First-principles data

Mo(100) slab, initially bare, with S surface coverage of 2.5 atoms per square nanometre, cell area 0.79 nm² | r²SCAN+rVV10 (remark: r2SCAN+rVV10's magnetism here may be an artefact) | mean Bader charge (added S bonded to 5 Mo) -1.09 e | mean S-Mo bond length (added S bonded to 5 Mo) 2.515 Å
PtCd in P4/mmm | LAK (remark: not checked against measurements) | ballistic conductance per area (across the (001) plane) 0.753 ×10¹⁵ S/m² | ballistic conductance per area (across the (100) plane) 0.659 ×10¹⁵ S/m² | ballistic conductance per area (across the (110) plane) 0.604 ×10¹⁵ S/m² | ballistic conductance per area (across the (101) plane) 0.670 ×10¹⁵ S/m² | ballistic conductance per area (across the (111) plane) 0.644 ×10¹⁵ S/m² | ballistic conductance per area (mean over all planes) 0.665 ×10¹⁵ S/m²